r²SCAN gives a Ga atom (bonded to 4 O; 3.89 Å from the defect) at an O vacancy holding one H (charge +1; as H on metal; the missing O was bonded to 1 Ga and 2 Zn; nearest metals Ga at 1.6 Å, Zn at 2.0 Å, Zn at 2.1 Å, Zn at 3.4 Å and Ga at 3.6 Å) in InGaZnO4 (amorphous, low density, 5.24 g/cm³) (remark: not checked against measurements; a learned potential made the glass; without the cell's charged background, about 0.2 eV higher per unit of positive charge; with the core hole its sign may differ) an initial-state Ga 1s binding-energy shift (relative to its element's mean in the defect-free film) of -0.09 eV and an initial-state Ga 1s binding-energy shift (relative to the same atom without the defect) of 0.03 eV.